LiFeSe2 (space group I41/amd)
functional: r²SCAN
density of states within about 0.2 eV of the Fermi level: 0.394 states/eV per atom
spin polarisation near the Fermi level: -19.63 %
largest spin moment on one atom: 3.009 μB

CoNi2InSb (space group P-6m2), under uniaxial strain of +1.5% in the [1-100] direction, other dimensions fixed
functional: OFR2
density of states within about 0.2 eV of the Fermi level: 0.897 states/eV per atom

NbVI6 (space group P-31m)
functional: DFT-LDA
density of states within about 0.2 eV of the Fermi level: 0.753 states/eV per atom
spin polarisation near the Fermi level: 69.99 %
largest spin moment on one atom: 1.877 μB

DyCuPb (space group F-43m)
functional: HSE
density of states within about 0.2 eV of the Fermi level: 2.245 states/eV per atom
spin polarisation near the Fermi level: -94.61 %
largest spin moment on one atom: 4.970 μB

CuAuIn3 (space group P2/m), on the lattice of PdAuIn3
functional: r²SCAN
density of states within about 0.2 eV of the Fermi level: 0.404 states/eV per atom

La2AgSi (space group Fm-3m)
functional: HSE
density of states within about 0.2 eV of the Fermi level: 0.681 states/eV per atom
mean Fermi velocity: 3.038 10⁵ m/s
Poisson's ratio (Hill average): 0.315
longitudinal speed of sound in a polycrystal: 3.858 km/s
transverse speed of sound in a polycrystal: 2.006 km/s
elastic Debye temperature: 223.8 K

TaCu2 (space group I4/mmm)
functional: r²SCAN
density of states within about 0.2 eV of the Fermi level: 0.792 states/eV per atom
mean Fermi velocity: 5.400 10⁵ m/s
shear modulus (Hill average): 48.77 GPa
Young's modulus (Hill average): 134.2 GPa
elastic constant C11: 217.0 GPa
elastic constant C12: 163.4 GPa

Pd3S (space group Cmcm), uniaxially strained by -1.5% along [100]
functional: v2-sregTM
density of states within about 0.2 eV of the Fermi level: 0.374 states/eV per atom

Sr2CoPt3Si4 (space group P-4m2)
functional: AM05
density of states within about 0.2 eV of the Fermi level: 0.485 states/eV per atom
spin polarisation near the Fermi level: 3.04 %
largest spin moment on one atom: 0.715 μB

Pd5SnAs2 (space group Immm)
functional: optB86b-vdW
density of states within about 0.2 eV of the Fermi level: 0.502 states/eV per atom

BaPdSiGe2 (space group I4mm)
functional: GGA-PBEsol
density of states within about 0.2 eV of the Fermi level: 0.379 states/eV per atom

CuIr7 (space group Fm-3m)
functional: HSE
density of states within about 0.2 eV of the Fermi level: 0.700 states/eV per atom